PBEsol+DMFT gives a neutral chromium vacancy (VCr) (4-fold site) in MgCr6P4 in P-6m2, no. 187 (33-atom supercell) a largest lasting moment of a d shell in the paramagnet of 0.624 μB and a largest instantaneous moment of a d shell of 2.062 μB.
PBEsol+DMFT gives the (100) facet of Sc2MoGa5 in I4mm, no. 107 (thickness t = 6.1 Å) a largest lasting moment of a d shell in the paramagnet of 0.251 μB, a largest instantaneous moment of a d shell of 1.819 μB and a mass enhancement of the quasiparticles of 1.069.
PBEsol+DMFT gives CoAg in P-3m1 a largest lasting moment of a d shell in the paramagnet of 1.564 μB and a largest instantaneous moment of a d shell of 1.847 μB.
PBEsol+DMFT gives KRh2P2 in I4/mmm a largest lasting moment of a d shell in the paramagnet of 0.041 μB, a largest instantaneous moment of a d shell of 1.216 μB and a mass enhancement of the quasiparticles of 1.053.
PBEsol+DMFT gives L12 TaCo3 in Pm-3m, no. 221 a largest lasting moment of a d shell in the paramagnet of 0.208 μB and a largest instantaneous moment of a d shell of 1.435 μB.
PBEsol+DMFT predicts that a manganese dopant on a cobalt site (MnCo) (site 4 of 4) in RuCo2Cu in R3m, no. 160 (25% Mn substitution) has a largest lasting moment of a d shell in the paramagnet of 2.788 μB and a largest instantaneous moment of a d shell of 3.197 μB.
PBEsol+DMFT gives a neutral indium vacancy (VIn) in Ni6In2N in Fm-3m, no. 225 (36-atom supercell) a largest lasting moment of a d shell in the paramagnet of 0.096 μB and a largest instantaneous moment of a d shell of 1.039 μB.
PBEsol+DMFT predicts that a phosphorus dopant on an oxygen site (PO) in niobium monoxide in Pm-3m, no. 221 (8.33% P substitution) has a largest lasting moment of a d shell in the paramagnet of 0.133 μB and a largest instantaneous moment of a d shell of 1.637 μB.
PBEsol+DMFT predicts that a sheet of ZrVTe4 in P2/m (2 layers) has a largest lasting moment of a d shell in the paramagnet of 1.584 μB, a largest instantaneous moment of a d shell of 2.328 μB and a mass enhancement of the quasiparticles of 2.506.
PBEsol+DMFT predicts that the (100) facet of TiVN in P4/nmm, no. 129 (thickness t = 6.0 Å) has a largest lasting moment of a d shell in the paramagnet of 0.818 μB, a largest instantaneous moment of a d shell of 2.137 μB and a mass enhancement of the quasiparticles of 1.575.
PBEsol+DMFT gives WFeIr6 in P4/mmm, no. 123 a largest lasting moment of a d shell in the paramagnet of 2.354 μB and a largest instantaneous moment of a d shell of 2.666 μB.
PBEsol+DMFT gives a titanium dopant on a hafnium site (TiHf) in HfPtNiZn in F-43m, no. 216 (25% Ti substitution) a largest lasting moment of a d shell in the paramagnet of 0.150 μB and a largest instantaneous moment of a d shell of 1.587 μB.
PBEsol+DMFT gives the neutral magnesium self-interstitial (Mg_i) in MgCr5S8 in I-4m2, no. 119 (28-atom supercell) a largest lasting moment of a d shell in the paramagnet of 4.345 μB and a largest instantaneous moment of a d shell of 4.427 μB.
PBEsol+DMFT predicts that CrPd5P in P4/mmm has a largest lasting moment of a d shell in the paramagnet of 4.304 μB and a largest instantaneous moment of a d shell of 4.399 μB.
PBEsol+DMFT gives Mn3Co2Pt3Ni4 in P4mm, no. 99 a largest lasting moment of a d shell in the paramagnet of 3.778 μB and a largest instantaneous moment of a d shell of 3.910 μB.
PBEsol+DMFT predicts that MnFeB2 in I41md has a largest lasting moment of a d shell in the paramagnet of 1.165 μB, a largest instantaneous moment of a d shell of 2.178 μB and a mass enhancement of the quasiparticles of 2.682.